Computed values

We ran r²SCAN on YNi3Ge3 (P4/nmm) and found that its E_f is -0.51 eV per atom. We ran r2SCAN+rVV10 on Cs2Cu4Te9 (R3) and found that its bulk modulus B is 16 GPa. We ran r2SCAN+rVV10, against HSE06's band edges on the H_i defect in orthorhombic BiCa3I3 (Pmmm, no. 47) and found that its energy separation between the deepest defect level and the nearest band edge is 0.43 eV and its E_A − E_V is 0.43 eV. We ran DFT-LDA on cubic Al7Pd16Nb6 (Fm-3m, no. 225) and found that its modulus of elasticity in shear is 68 GPa and its Young modulus is 184 GPa. When monoclinic ZrPtBa3Se2S4 (Cc, no. 9) is calculated with r²SCAN, the cell volume per atom is 27.4 Å^3/atom. We ran r2SCAN+D4 on hexagonal scandium chloride (P6_3/mmc, no. 194) and found that its E_f is -2.38 eV per atom. As measured, ScCl3 (R-3) has a formation enthalpy of -922 kJ/mol, or -2.39 eV/atom (298 K). When cubic Pt2Eu2O7 (Fd-3m, no. 227) is calculated with HSE, the theoretical minimum direct band gap is 2.52 eV. When hexagonal RbSrLaP2O8 (P6_4, no. 172) is calculated with r²SCAN, the net magnetic moment μ is 0.00 μB/atom. When the (210) surface of Ti4Tc4Si7 (I4/mmm) is calculated with r²SCAN, the γ_surf is 2.14 J/m^2. When GdGe15Te31I (P1) is calculated with r2SCAN+rVV10, the density is 5.44 g cm⁻³, the formation energy ΔE_cp relative to the most competing phases is 63 meV atom⁻¹ and the atomisation energy per atom is 3.09 eV per atom. When monoclinic yttrium metaborate (C2/c, no. 15) is calculated with r²SCAN, the net magnetic moment μ is 0.00 μB/atom. When Ta4C3N (Pm-3m) is calculated with GGA-PBEsol, the density is 14.84 g cm⁻³, the formation energy ΔE_cp relative to the most competing phases is 59 meV atom⁻¹ and the density of states at the Fermi level is 0.34 per eV per atom. We ran r²SCAN on the (211) facet of orthorhombic In4IrCa (Pmma, no. 51) and found that its γ_surf is 0.88 J/m^2. When monoclinic RuHf31O64 (Cm, no. 8) is calculated with HSE, the theoretical electronic band gap is 2.90 eV. We ran r²SCAN on the (20-25) facet of rhombohedral Cu2Ni3Sc (R3m, no. 160) (nonmagnetic calculation) and found that its γ_surf is 2.16 J/m^2. When monoclinic SnCaBa2Te4 (P2/m, no. 10) is calculated with HSE, the E_f is -1.51 eV per atom.